Calculated properties

Compound, Space group, Functional, Result
Y2Ir5P2, P4/mmm, r²SCAN, modulus of rigidity (G) 119 GPa; Young's modulus E 298 GPa; Poisson's ratio σ 0.25; mass per unit volume 13.7 g/cc; bulk modulus of elasticity 202 GPa; elastic anisotropy (universal index) 0.06
cesium barium neptunium selenide Cs₂BaNpSe₄, "P2/m, no. 10", r2SCAN+rVV10, magnetic moment per atom 0.38 μB per atom
AgCo2F6, P-1, HSE06, calculated direct gap Eg^dir 0.84 eV
Mg₂IrPt intermetallic, "P4/mmm, no. 123", r²SCAN, total DOS at the Fermi energy calculated with SOC 0.28 per eV per atom; binding energy per atom relative to free atoms (SOC included) 4.33 eV per atom
Ba₁₂MgIn₇ intermetallic, "R-3, no. 148", r²SCAN, DOS at EF 0.39 per eV per atom
Ba2Pd6InGe, C2/m, r²SCAN, bulk modulus B0 72 GPa
NbRh₅Zn₂ intermetallic, "I4/mmm, no. 139", r²SCAN, mean atomic volume 13.9 A^3/atom
zirconium tin carbide Zr₆Sn₂C, "Fm-3m, no. 225", r²SCAN, per-atom electron population of the occupied C(2p) states 3.2; occupied C 2p band centre relative to EF -3.55 eV
iron titanium oxide Fe₆Ti₄O₁₅, "P-1, no. 2", r2SCAN+U, enthalpy of formation -2.40 eV per atom
Hf2MoZn2, Cmmm, r²SCAN, bulk modulus B0 129 GPa
La6Co3Ge, P21/m, r²SCAN, enthalpy of formation -0.13 eV per atom
C₂₂H₄₀N₁₄S₄, "P-1, no. 2", r2SCAN+rVV10, density of states effective mass for electrons 9.7 m_e; effective DOS Nc (T = 300 K) 7.6e+20 cm⁻³; spacing of the two lowest CBs 0.00 eV; valence-band hole effective mass 9.5 m_e; mh* (DOS) 8.8 m_e; effective valence band density of states (300 K) 6.5e+20 cm⁻³